Computed values

* baddeleyite-type HfO2, defect pair of a Nb atom occupying a Hf lattice site and F in an interstitial position, charge +1, spin 1/2, about C1 symmetry, nucleus: F with 2 O at 2.09 to 2.34 Å and 3 Hf at 2.23 to 2.42 Å, part of the defect, 2.09 Å from the atom with the most spin: HSE (remark: in a test radical the isotropic part was over 25% off the all-electron value) principal ¹⁹F hyperfine value (smallest in size) 135 MHz, principal ¹⁹F hyperfine value (middle in size) 140 MHz, principal ¹⁹F hyperfine value (largest in size) 680 MHz, core-polarization part of the isotropic ¹⁹F hyperfine coupling -125 MHz